Calculated properties

gas-phase dissociative electron attachment e⁻ + VH(vinyl)3 → V(vinyl)3⁻ (rearranged) + H; ωB97M-V//ωB97X-D3(BJ) (remark: not checked against measurements; unsure, as CCSD(T) disagrees); minimum energy thermochemically required for the reaction at 0 K: 0.64 eV
Al substituting for Si at the coincidence interface of tetragonal WSi2(110) with Si-terminated 3C-SiC(111), one solute atom per 0.71 nm², matched at 4:9 surface cells, rotated by 0.2°, SiC strained by -1.7% and -2.5%; r²SCAN (remark: not checked against measurements; an idealized interface, with no sites tried inside the SiC); ΔE_FS of a substitutional solute, bulk WSi2 site to WSi2 fracture surface (negative if bound): -0.09 eV
gaseous Y(OH)2, name: dihydroxoyttrium; binary-encounter-Bethe (BEB) theory on G0W0 levels//ωB97X-D3(BJ) (remark: not checked against measurements); k_ion (Maxwellian electrons, k_BT = 2 eV): 2.2e-15 m³/s; k_ion (Maxwellian electrons, k_BT = 3 eV): 8.1e-15 m³/s; k_ion (Maxwellian electrons, k_BT = 5 eV): 2.8e-14 m³/s; k_ion (Maxwellian electrons, k_BT = 10 eV): 9.4e-14 m³/s
Ti-O bond breaking by H3PO4(aq) in TiO2 modeled as a Ti(OH)3-OTi(OH)3 cluster, microsolvated with 1 extra explicit H₂O, c(etchant) = 1 mol L⁻¹, new group adds to the metal first; r2SCAN-D4/SMD//B3LYP-D4 (remark: this method missed its lab check; includes the metal's uptake of water; the metal may hold too few waters; forms with a further bridge, which can be much lower, were left out); ΔG of INT3 vs. separated reactants (bond intact, new ligand other than H2O on the metal, 25 °C): -18.5 kJ/mol; ΔG_PC relative to isolated reactants (T = 25 °C): -4.6 kJ/mol
amorphous oxide of In and Ga in the atomic ratio 2:1, In atom (neighbours O at 2.06, 2.11, 2.17, 2.18, 2.36 and 2.39 Å; nearest metal Ga at 3.16 Å; 2.43 Å from the defect) at interstitial H (charge +1; as a hydroxyl; nearest metals In at 2.4 Å, In at 2.4 Å, In at 3.0 Å, Ga at 3.1 Å and Ga at 3.1 Å); r²SCAN (remark: such values missed their lab check, which had only other elements; a learned potential made the glass; the sign means little, as η is near 1); QCC C_Q for In-115: 292 MHz; asymmetry parameter η of the electric field gradient tensor: 1
cubic Y2O3 (Ia-3), silicon substitutional on yttrium (SiY), 0 charge state, spin-1/2, at the Y site with 6 O neighbors at an average distance of 2.28 Å, near-C1 symmetry; HSE (remark: this charge is never the stable one); summed spin population Σρ(O): 0.38 electrons; summed spin population Σρ(Si): 0.01 electrons; summed spin population Σρ(Y): 0.62 electrons
V_O with added N near the a-Al2O3/a-InGaZnO4 interface, distance from interface 2 into the amorphous InGaZnO4: 0.7 Å; HISS (remark: one site in one model; the passivant doesn't stay bonded at the defect; includes a wider rearrangement of the stack; an unsure charge correction; its depth differs with its charge; the same calculation in HSE06 missed its lab check); ε(+5/+1) − E_VBM, a-InGaZnO4: 2.15 eV
amorphous In-Zn oxide (In:Zn = 1:2), In atom (bonded to 5 O; 2.78 Å from the defect) at interstitial H (charge -1; as H on metal; nearest metals Zn at 1.6 Å, Zn at 1.7 Å, In at 2.8 Å, Zn at 2.8 Å and Zn at 3.3 Å); r²SCAN (remark: not checked against measurements; a learned potential made the glass; usually not the lowest form at this charge; without the cell's charged background, about 0.2 eV higher per unit of positive charge; with the core hole its sign may differ); initial-state contribution to the In 1s binding energy shift from the average over In atoms in the defect-free film: 0.32 eV; initial-state contribution to the In 1s binding energy shift, referenced to the same atom with no defect present: -0.03 eV
the reaction RuH* → Ru* + H* on Al/Ru-terminated RuAl(110); harmonic transition-state theory on r2SCAN+rVV10//rev-vdW-DF2 (remark: the same calculation in rev-vdW-DF2 missed its lab check on barriers; the slab's lower magnetic state isn't used); log10 of the forward rate constant in s⁻¹ at 200 °C: 12.7; log10 of the forward rate constant in s⁻¹ at 300 °C: 12.8; log10 of the forward rate constant in s⁻¹ at 400 °C: 12.8; log10 k_b (s⁻¹ per site, unit coverages) at 300 °C: 9.6
an N dangling bond (backed by three Ga) with added F near the interface of Si3N4 on the polar faces of GaN, 1.0 Å into the GaN from interface 2, the N face, (000-1), of GaN against Si3N4; TASK (remark: one site in one model; a lower structure may be missing; the passivant doesn't stay bonded at the defect; the defect moves or rebonds away from this site; its depth differs with its charge; the same calculation in HSE06 missed its lab check); E(-1/-2) − E_V, with E_V of GaN: 1.41 eV
hexagonal La2O3 (P-3m1), Al on La's site next to a vacancy of O, charge +2, at a 6-fold site of O, 4-fold site of O and a 4-fold site of O, C1 symmetry, local vibrational mode: the 2nd highest of 4, mainly a stretch of O-Al; r²SCAN; modal KE fraction (O neighbour, 1.80 Å from defect Al): 0.54; kinetic energy distribution (KED) fraction for the Al atom in the defect: 0.23; modal KE fraction (O neighbour, 1.81 Å from defect Al): 0.13; angle between the c axis and the displacement of the defect Al atom: 85 degrees
Si0.5Ge0.5(100), with OH on each dimer's Si and H on its Ge, on alternate sides of the row, F atom (in F4S, which has no bond to the surface; bonded to S; accepting an H bond from O; one of 2 alike) of reacted SF6 (split into F4S (with no bond to the surface) and 2 × F (on Si)), coverage 0.82 per nm²; r2SCAN ΔSCF on r2SCAN+rVV10 geometries (remark: its lab check passed, but had no case like this; one random arrangement of the alloy; other products may be lower; less sure, as electrons probably drifted into a level that the hole pulls down); BE(F 1s) relative to E_vac of the surface prior to adsorption (single-line experimental calibration): 690.01 eV
reaction Rh(EtCp)(chd)* → Rh(cyclo[CH2CHCHCHCHCH])(EtCp)* + H* on Rh(111) precovered with 10.2 H per nm², 1.57 nm² cell, chd: 1,3-cyclohexadiene; r2SCAN+rVV10//rev-vdW-DF2 (remark: the same calculation in rev-vdW-DF2 missed its lab check on clean surfaces' barriers; the slab's lower magnetic state isn't used); barrier height from the adsorbed reactant to the transition state: 0.70 eV; coverage-induced shift of the transition-state energy from its clean-surface value, both relative to the gas phase: 0.16 eV
interstitial H in amorphous In-Ga-Sn-Zn oxide (In:Ga:Sn:Zn = 2:1:1:2); HSE (remark: a learned potential made the glass; probably too shallow; leaves out levels buried in the valence band); standard deviation among sites of the filled Kohn-Sham level of hydrogen, charge state -1: 0.18 eV
diamond (C), substitutional indium (InC), net spin moment: 1 μB for charge 0, 0 μB for charge -1; HSE; ΔQ (0/-1): 0.49 amu^½ Å; ΔR_max between charge states 0 and -1: 0.03 Å
MgZnO2 (Pmc21), gold substitutional on zinc (AuZn), alloy with an ordered atomic arrangement; r²SCAN; Bader charge on Au for defect charge state q = +2: 1.19 e; Bader charge on Au for defect charge state q = 0: 0.64 e; Bader charge on Au for defect charge state q = -1: 0.20 e